{"formula": "Cs2KRbMg2Cd2Sb4", "sg": "Fmm2", "case": "+1.2% uniaxial strain along [100]", "xc": "HSE", "volume [Å3/atom]": 36}
{"formula": "trigonal BiRu₂O₆", "sg": "P3̄1m", "xc": "LAK", "optical reflectivity at a wavelength of 589 nm [%]": 15.38, "real refractive index (589 nm)": 2.038, "589 nm extinction coefficient": 0.635, "real refractive index (193 nm)": 2.349, "193 nm extinction coefficient": 1.691}
{"formula": "Sn2MgO3", "sg": "Pmn21", "case": "+2% biaxial strain in the (001) plane", "xc": "BLYP", "remark": "doubtful", "m_e* [m_0]": 0.48}
{"formula": "tetragonal CoAg₂I₄", "sg": "P4̄2m", "case": "FM configuration", "xc": "rVV10", "maximum site-projected spin moment [μB]": 2.283}
{"formula": "K2MnGeF6", "sg": "R-3", "case": "spins parallel", "xc": "LDA", "magnetization M [μB/atom]": 0.5}
{"formula": "trigonal ordered Ga₀.₆₂₅Al₀.₃₇₅Te₀.₁₂₅Se₀.₈₇₅", "sg": "P3m1", "case": "-0.75% equibiaxial strain in (0001)", "xc": "LDA", "directionally averaged hole effective mass (harmonic mean) [m_0]": 0.261}
{"formula": "monoclinic ordered In₀.₅Ga₀.₅P₀.₇₅As₀.₂₅", "sg": "Pm", "xc": "r2SCAN+D3(BJ)", "formation energy [eV atom⁻¹]": -0.4}
{"formula": "tetragonal ordered LaPd₂Ga₀.₅Al₁.₅", "sg": "P4̄m2", "xc": "mBEEF", "remark": "doubtful", "D(E) averaged from about 0.2 eV below to about 0.2 eV above E_F [states/eV per atom]": 0.705}
{"formula": "monoclinic ordered BaSi₀.₂₅Ge₀.₇₅", "sg": "Cm", "case": "+1.6% [010] uniaxial strain", "xc": "r²SCAN", "longest Ge bond length in the first coordination shell [Å]": 2.691, "mean transverse strain ε_trans [%]": -0.278}
{"formula": "Mg3P2O8", "sg": "Cmce", "case": "on the lattice of Mg3V2O8", "xc": "HSE", "theoretical band gap [eV]": 6.0}
{"formula": "tetragonal Ga₃Ta₅", "sg": "I4/mcm", "xc": "GGA-PBEsol", "D(E) averaged from about 0.4 eV below to about 0.4 eV above E_F [states/eV per atom]": 0.594}
{"formula": "cubic Ag₄SbBi", "sg": "F4̄3m", "xc": "GGA-PBEsol", "volume [Å3/atom]": 20}